DFT-LDA gives In-doped wurtzite Al0.67Sc0.33N with In on 4.17% of cation sites (stress-free, one quasi-random Al30Sc16In2N48 cell, single domain) (remark: not checked against measurements) an e33 piezoelectric coefficient of 2.79 C/m², an e31 piezoelectric coefficient of -0.81 C/m², an e15 piezoelectric coefficient of -0.27 C/m² and an e31,eff of a substrate-clamped thin film of -2.89 C/m².
DFT-LDA predicts that wurtzite Al0.75Sc0.25N with compensating vacancies on 4.17% of the cation sites and compensating vacancies on 4.17% of the N sites (stress-free, one quasi-random Al34Sc12N46 cell, single domain) has an e33 piezoelectric coefficient of 3.02 C/m², an e31 piezoelectric coefficient of -0.61 C/m², an e15 piezoelectric coefficient of -0.19 C/m² and an e31,eff of a substrate-clamped thin film of -2.77 C/m².
r2SCAN+rVV10 gives wurtzite Al0.67Sc0.33N in which Mg replaces 8.33% of the cations and O replaces 8.33% of the anions (stress-free, one quasi-random Al28Sc16Mg4N44O4 cell, single domain) (remark: not checked against measurements) an e33 piezoelectric coefficient of 2.92 C/m², an e31 piezoelectric coefficient of -0.83 C/m², an e15 piezoelectric coefficient of -0.23 C/m² and an e31,eff of a substrate-clamped thin film of -2.98 C/m².
r²SCAN gives polar orthorhombic (Pca21) ZrO2 with uncompensated vacancies on 6.25% of the O sites (stress-free, Zr32O60 cell, single domain, axis 1 the long one and 3 along the polarization as counted from fluorite) (remark: not checked against measurements) an e33 piezoelectric coefficient of -2.20 C/m², an e31 piezoelectric coefficient of -1.48 C/m², an e32 piezoelectric coefficient of -1.71 C/m², an e15 piezoelectric coefficient of -0.22 C/m² and an e24 piezoelectric coefficient of 0.69 C/m².
DFT-LDA gives HfO2 (polar orthorhombic, Pca2_1) co-doped with Gd on 6.25% and Si on 3.12% of cation sites, with charge-compensating vacancies on 1.56% of the O sublattice (stress-free, one quasi-random Hf29Gd2SiO63 cell, single domain, axis 1 the long one and 3 along the polarization as counted from fluorite) (remark: not checked against measurements) an e33 piezoelectric coefficient of -0.75 C/m², an e31 piezoelectric coefficient of -0.37 C/m², an e32 piezoelectric coefficient of -0.86 C/m², an e15 piezoelectric coefficient of 0.21 C/m² and an e24 piezoelectric coefficient of 0.87 C/m².
DFT-LDA gives polar orthorhombic (Pca21) HfO2 with Sc on 12.5% of the cation sites and Ta on 12.5% of the cation sites (stress-free, one quasi-random Hf24Sc4Ta4O64 cell, single domain, axis 1 the long one and 3 along the polarization as counted from fluorite) (remark: not checked against measurements) an e33 piezoelectric coefficient of -1.45 C/m², an e31 piezoelectric coefficient of -1.46 C/m², an e32 piezoelectric coefficient of -1.42 C/m², an e15 piezoelectric coefficient of -0.22 C/m² and an e24 piezoelectric coefficient of 0.70 C/m².
r2SCAN+rVV10 predicts that Si-doped wurtzite AlN with Si on 6.25% of cation sites and charge-compensating vacancies on 2.08% of cation sites ((0001) film at +1% biaxial strain, one quasi-random Al44Si3N48 cell, single domain) (remark: not checked against measurements) has an e33 piezoelectric coefficient of 1.70 C/m², an e31 piezoelectric coefficient of -0.52 C/m², an e15 piezoelectric coefficient of -0.25 C/m² and an e31,eff of a substrate-clamped thin film of -1.03 C/m².
r²SCAN predicts that Ca-doped wurtzite ZnO with Ca on 8.33% of cation sites ((0001) film at -3% biaxial strain, one quasi-random Zn44Ca4O48 cell, single domain) (remark: not checked against measurements) has an e33 piezoelectric coefficient of 0.96 C/m², an e31 piezoelectric coefficient of -0.79 C/m², an e15 piezoelectric coefficient of -0.62 C/m² and an e31,eff of a substrate-clamped thin film of -1.26 C/m².